| crystal | space group | functional | reflectance (450 nm) [%] | reflectance (550 nm) [%] | reflectance (633 nm) [%] | reflectance (650 nm) [%] |
|---|---|---|---|---|---|---|
| orthorhombic CuHf3N | Cmcm | r²SCAN | 43 | 52 | 52 | 52 |